First-principles data

I1 O2 Pb1 Sb1 [C2/m, no. 12] was studied in vdW-DF-cx, where its crystal density equals 7.59 g/cm^3 and its E_compound − E_competing phases equals 11 meV/atom.
Within r²SCAN+U, Fe2 Ge1 O5 [I41/amd, no. 141] is found to have a crystal density of 4.55 g/cm^3.
Cl6 Pb2 Yb1 [C2/m, no. 12] was studied in r²SCAN, where its crystal density equals 5.09 g/cm^3, its cohesion energy equals 3.50 eV/atom and its N(EF) equals 0.46 per eV per atom.
Within r²SCAN, Li3 Rh1 [Fm-3m, no. 225] is found to have a crystal density of 3.85 g/cm^3, a cohesion energy of 2.55 eV/atom and a N(EF) of 0.22 per eV per atom.
Within r²SCAN, Bi6 Mn2 O2 Sr9 [P4mm, no. 99] is found to have a crystal density of 5.93 g/cm^3, an E_compound − E_competing phases of 58 meV/atom, a cohesion energy of 3.54 eV/atom and a N(EF) of 0.11 per eV per atom.
Cs1 Sb12 V4 [Im-3, no. 204] (no spin) was studied in r²SCAN, where its crystal density equals 6.72 g/cm^3, its cohesion energy equals 2.86 eV/atom and its N(EF) equals 1.392 per eV per atom.
Within r²SCAN+rVV10, MgSn2Cl6 [R3] is found to have a crystal density of 3.25 g/cm^3, an E_compound − E_competing phases of 29 meV/atom and a cohesion energy of 3.37 eV/atom.
Within PBE, Ba1 F2 [P21/m, no. 11] is found to have a crystal density of 5.00 g/cm^3, an E_compound − E_competing phases of 76 meV/atom and a cohesion energy of 5.22 eV/atom. As measured, Ba1 F2 (fluorite, Fm-3m) has a density of 4.89 g/cm³ (single crystal) and a cohesive energy of 5.29 eV per atom.
orthorhombic perovskite CaCoO3 was studied in r²SCAN+U, where its crystal density equals 4.55 g/cm^3, its E_compound − E_competing phases equals 104 meV/atom and its N(EF) equals 0.08 per eV per atom.
F3 Sr1 Tl1 [P4/nmm, no. 129] was studied in r²SCAN, where its crystal density equals 6.06 g/cm^3, its E_compound − E_competing phases equals 5 meV/atom and its cohesion energy equals 4.60 eV/atom.
Within r²SCAN, B1 Nb1 V1 [Cmcm, no. 63] is found to have a crystal density of 7.01 g/cm^3, an E_compound − E_competing phases of 111 meV/atom, a cohesion energy of 6.31 eV/atom and a N(EF) of 0.64 per eV per atom.
Within r²SCAN, Ba1 Gd1 Mo1 O4 [Cmcm, no. 63] is found to have a crystal density of 7.42 g/cm^3, an E_compound − E_competing phases of 98 meV/atom and a cohesion energy of 6.15 eV/atom.
Within r²SCAN, Sc3Cl4 [P21/m] is found to have a crystal density of 2.62 g/cm^3, an E_compound − E_competing phases of 23 meV/atom and a cohesion energy of 4.38 eV/atom.
Cl2 Cr1 [Immm, no. 71] was studied in r²SCAN+rVV10, where its crystal density equals 2.81 g/cm^3, its E_compound − E_competing phases equals 62 meV/atom and its cohesion energy equals 3.51 eV/atom. As measured, Cl2 Cr1 (Pnnm) has a density of 2.88 g/cm³ (298 K) and a cohesive energy of 3.58 eV per atom (heats of formation).
Br5 Cu1 Tl3 [C2/c, no. 15] was studied in r²SCAN, where its crystal density equals 6.20 g/cm^3, its E_compound − E_competing phases equals 30 meV/atom and its cohesion energy equals 2.63 eV/atom.
Within PBE, B4 Cr3 W1 [Imm2, no. 44] (no spin) is found to have a crystal density of 8.90 g/cm^3, a cohesion energy of 6.20 eV/atom and a N(EF) of 0.55 per eV per atom.
Within r²SCAN, Co1 La1 Ni4 [P6/mmm, no. 191] is found to have a crystal density of 8.48 g/cm^3 and a cohesion energy of 4.70 eV/atom.
Within r²SCAN, Ag1 As1 F6 [R-3, no. 148] is found to have a crystal density of 4.40 g/cm^3 and a cohesion energy of 3.46 eV/atom.
Within r²SCAN+U, La2 Li1 Mn1 O6 [Fm-3m, no. 225] is found to have a crystal density of 6.48 g/cm^3, an E_compound − E_competing phases of 73 meV/atom and a N(EF) of 0.67 per eV per atom.
Within r²SCAN, Sc2 Si1 Ti1 [I-4, no. 82] is found to have a crystal density of 3.48 g/cm^3, an E_compound − E_competing phases of 99 meV/atom, a cohesion energy of 4.81 eV/atom and a N(EF) of 0.37 per eV per atom.
Tl4SBr2 [P4mm] was studied in r²SCAN+rVV10, where its crystal density equals 7.70 g/cm^3, its E_compound − E_competing phases equals 121 meV/atom and its cohesion energy equals 2.82 eV/atom.
Hf4 Nb3 O18 Ta1 [P1, no. 1] was studied in r²SCAN+rVV10, where its crystal density equals 9.12 g/cm^3, its E_compound − E_competing phases equals -6 meV/atom and its cohesion energy equals 7.50 eV/atom.
Within r²SCAN+U+rVV10, Cl6 Mo1 Ti1 [C2, no. 5] is found to have a crystal density of 3.04 g/cm^3 and an E_compound − E_competing phases of 5 meV/atom.
Au1 Ce1 Eu2 O6 [P-1, no. 2] was studied in r²SCAN, where its crystal density equals 8.41 g/cm^3, its E_compound − E_competing phases equals 60 meV/atom, its cohesion energy equals 5.58 eV/atom and its N(EF) equals 0.99 per eV per atom.
A15 Nb3Si [Pm-3n] was studied in PBE, where its crystal density equals 7.63 g/cm^3, its E_compound − E_competing phases equals 88 meV/atom, its cohesion energy equals 6.75 eV/atom and its N(EF) equals 1.45 per eV per atom. As measured, Nb3Si (Ti3P type, P42/n) has a density of 7.53 g/cm³.
Within r²SCAN, Cr2 Eu1 Os4 Si2 [I4/mmm, no. 139] is found to have a crystal density of 12.93 g/cm^3, an E_compound − E_competing phases of 87 meV/atom, a cohesion energy of 5.93 eV/atom and a N(EF) of 0.83 per eV per atom.
Within r²SCAN+rVV10, Ag1 Cl6 Cr1 Cs2 [P-3m1, no. 164] is found to have a crystal density of 3.84 g/cm^3, an E_compound − E_competing phases of 15 meV/atom and a cohesion energy of 3.41 eV/atom.
Within PBE, Hf1 O7 Si1 W1 [P63mc, no. 186] is found to have a crystal density of 4.21 g/cm^3, an E_compound − E_competing phases of 16 meV/atom and a cohesion energy of 6.86 eV/atom.
K1 Nb1 Se2 [P63/mmc, no. 194] was studied in r²SCAN, where its crystal density equals 5.25 g/cm^3, its E_compound − E_competing phases equals 27 meV/atom and its cohesion energy equals 4.27 eV/atom.
Within r²SCAN, HB3O5 [P21] is found to have a crystal density of 3.04 g/cm^3 and a cohesion energy of 6.13 eV/atom.
Within r²SCAN, Cr1 O4 V1 [Cc, no. 9] is found to have a crystal density of 4.65 g/cm^3, an E_compound − E_competing phases of 39 meV/atom and a cohesion energy of 5.71 eV/atom.
Ca2 Eu1 N1 Sb1 [P4/mmm, no. 123] was studied in r²SCAN, where its crystal density equals 5.15 g/cm^3, its E_compound − E_competing phases equals 21 meV/atom, its cohesion energy equals 3.99 eV/atom and its N(EF) equals 0.39 per eV per atom.